DFT results

compound	symmetry	case	functional	remark	result
Au2Ta2P3Cl3	Amm2	-	WC	-	near-Fermi-level density of states (DOS, window half-width ≈ 0.2 eV) 0.414 states/eV per atom
ScCuCdAl	F-43m	-	DFT (LDA)	-	near-Fermi-level density of states (DOS, window half-width ≈ 0.2 eV) 0.358 states/eV per atom; ⟨vF⟩ 6.438 10⁵ m/s
4H hexagonal Ag	-	initial structure: P63/mmc	SCC-DFTB (tight binding)	-	near-Fermi-level density of states (DOS, window half-width ≈ 0.2 eV) 0.339 states/eV per atom; ⟨vF⟩ 11.52 10⁵ m/s; ΔE vs. FCC 1.80 meV/atom
NbMoN2	P-3m1	-	LAK	-	near-Fermi-level density of states (DOS, window half-width ≈ 0.2 eV) 0.375 states/eV per atom; ⟨vF⟩ 6.274 10⁵ m/s
CaIn2C2	P2/m	-	WC	-	near-Fermi-level density of states (DOS, window half-width ≈ 0.2 eV) 0.284 states/eV per atom
Fe3Ni5Zn2	P4/mmm	-1.5% biaxial strain in the (001) plane	DFT (PBE)	-	near-Fermi-level density of states (DOS, window half-width ≈ 0.2 eV) 0.596 states/eV per atom; spin polarisation in the vicinity of the Fermi level -35.34 %; maximum site-projected spin moment 2.657 μB; energy relative to the unstrained structure 3.582 meV/atom; average in-plane stress (tensile positive) -3.181 GPa
LaIrIn5	P4/mmm	+1.6% biaxial strain parallel to (001)	DFT (r2SCAN)	-	near-Fermi-level density of states (DOS, window half-width ≈ 0.2 eV) 0.313 states/eV per atom
NiRu	R-3m	lattice fixed to that of NiCu	DFT (LDA)	-	near-Fermi-level density of states (DOS, window half-width ≈ 0.2 eV) 1.028 states/eV per atom; ⟨vF⟩ 4.504 10⁵ m/s; maximum site-projected spin moment 0.000 μB
W3Ge2Si4	C2/m	+1.5% shear deformation between [001] and [010]	DFT (PBEsol)	-	near-Fermi-level density of states (DOS, window half-width ≈ 0.2 eV) 0.131 states/eV per atom; energy relative to the unstrained structure 1.779 meV/atom; shearing stress 2.712 GPa
RuW7	Im-3m	-	DFT (PBEsol)	-	near-Fermi-level density of states (DOS, window half-width ≈ 0.2 eV) 0.689 states/eV per atom
MnFe2CoB2	Cm	-	DFT (r2SCAN)	-	near-Fermi-level density of states (DOS, window half-width ≈ 0.2 eV) 0.510 states/eV per atom; spin polarisation in the vicinity of the Fermi level -52.09 %; maximum site-projected spin moment 2.816 μB
Hf4TaN5	I4/mmm	-	DFT (PBE)	doubtful	near-Fermi-level density of states (DOS, window half-width ≈ 0.2 eV) 0.326 states/eV per atom
CrNbO4	I-4m2	-	DFT (LDA)	-	near-Fermi-level density of states (DOS, window half-width ≈ 0.2 eV) 0.127 states/eV per atom; spin polarisation in the vicinity of the Fermi level 68.54 %; maximum site-projected spin moment 2.686 μB
Mo2CoNiSi2	R-3m	-	DFT (LDA)	-	near-Fermi-level density of states (DOS, window half-width ≈ 0.2 eV) 1.127 states/eV per atom; spin polarisation in the vicinity of the Fermi level 14.81 %; maximum site-projected spin moment 0.629 μB
TaVN2	P-6m2	+2.4% biaxial strain in the (10-10) plane	DFT (PBE)	doubtful	near-Fermi-level density of states (DOS, window half-width ≈ 0.2 eV) 0.076 states/eV per atom; energy relative to the unstrained structure 25.29 meV/atom
CrMn3O6	R3	-	BLYP	-	near-Fermi-level density of states (DOS, window half-width ≈ 0.2 eV) 0.480 states/eV per atom; spin polarisation in the vicinity of the Fermi level 99.47 %; maximum site-projected spin moment 3.991 μB
Ti2CoCu	P4/mmm	+2% uniaxial strain along [100]	DFT (PBE)	-	near-Fermi-level density of states (DOS, window half-width ≈ 0.2 eV) 1.179 states/eV per atom; ⟨vF⟩ 2.611 10⁵ m/s
PtAl4	C2/m	at a pressure of 10 GPa	rSCAN	-	near-Fermi-level density of states (DOS, window half-width ≈ 0.2 eV) 0.280 states/eV per atom
In5N2P3	Cm	-2% biaxial strain parallel to (11-20)	DFT (r2SCAN)	-	near-Fermi-level density of states (DOS, window half-width ≈ 0.2 eV) 0.060 states/eV per atom; energy relative to the unstrained structure 8.257 meV/atom; average in-plane stress (tensile positive) -3.189 GPa
TiBiFe2O6	R3	-	DFT (r2SCAN)	-	near-Fermi-level density of states (DOS, window half-width ≈ 0.2 eV) 0.707 states/eV per atom; maximum site-projected spin moment 3.628 μB
In2SbBi	P2_1/m	-	TPSS	-	near-Fermi-level density of states (DOS, window half-width ≈ 0.2 eV) 0.269 states/eV per atom
Sb2S2Te	I4/mmm	-	PBE+D3(BJ)	doubtful	near-Fermi-level density of states (DOS, window half-width ≈ 0.2 eV) 0.127 states/eV per atom
FeCoB2	Pmn2_1	-	r²SCAN+rVV10	-	near-Fermi-level density of states (DOS, window half-width ≈ 0.2 eV) 0.432 states/eV per atom; spin polarisation in the vicinity of the Fermi level -56.47 %; maximum site-projected spin moment 1.757 μB
fluorite-type ScH2	Fm-3m	+3% biaxial strain in the (001) plane, other dimensions held	DFT (PBEsol)	-	near-Fermi-level density of states (DOS, window half-width ≈ 0.2 eV) 0.249 states/eV per atom; ⟨vF⟩ 5.405 10⁵ m/s; energy relative to the unstrained structure 10.70 meV/atom; average in-plane stress (tensile positive) 6.429 GPa
Ca3TiCAs2	P-6m2	-	DFT (PBEsol)	-	near-Fermi-level density of states (DOS, window half-width ≈ 0.2 eV) 1.059 states/eV per atom
RuCoAl2	P4/mmm	at a pressure of 9 GPa	DFT (PBEsol)	-	near-Fermi-level density of states (DOS, window half-width ≈ 0.2 eV) 0.520 states/eV per atom; ⟨vF⟩ 4.142 10⁵ m/s
Hf5C2N3	R-3m	-1.5% biaxial strain parallel to (0001)	DFT (PBE)	-	near-Fermi-level density of states (DOS, window half-width ≈ 0.2 eV) 0.226 states/eV per atom; energy relative to the unstrained structure 9.572 meV/atom; average in-plane stress (tensile positive) -8.451 GPa
Pt2ZnSn	F-43m	at a pressure of 12 GPa	rev-vdW-DF2	-	near-Fermi-level density of states (DOS, window half-width ≈ 0.2 eV) 0.489 states/eV per atom; ⟨vF⟩ 6.985 10⁵ m/s
MoNi2Cu	P-6m2	-	DFT (PBE)	-	near-Fermi-level density of states (DOS, window half-width ≈ 0.2 eV) 0.944 states/eV per atom; ⟨vF⟩ 3.410 10⁵ m/s; isotropically averaged Drude plasma energy 5.267 eV; unscreened plasma energy in the basal plane 5.670 eV; intraband plasma energy for polarisation parallel to the c axis 4.353 eV; ⟨ρλ⟩ (orientational average) 8.201 10⁻¹⁶ Ω m²
Co2Pd	Cmcm	moments aligned ferromagnetically	r²SCAN+rVV10	-	near-Fermi-level density of states (DOS, window half-width ≈ 0.2 eV) 0.772 states/eV per atom; spin polarisation in the vicinity of the Fermi level -69.27 %; maximum site-projected spin moment 1.971 μB
rock-salt InTe	-	-	DFT (r2SCAN)	-	near-Fermi-level density of states (DOS, window half-width ≈ 0.2 eV) 0.474 states/eV per atom; ⟨vF⟩ 9.558 10⁵ m/s
PtPdSi2	Pmc21	-1% uniaxial strain along [001]	DFT (r2SCAN)	-	near-Fermi-level density of states (DOS, window half-width ≈ 0.2 eV) 0.232 states/eV per atom; energy relative to the unstrained structure 1.011 meV/atom; applied uniaxial stress (σ > 0 for tension) -2.191 GPa